DFT results

1. Y₄MgZnSe₈ (space group F4̄3m, no. 216): PBE0 theoretical E_gap 2.28 eV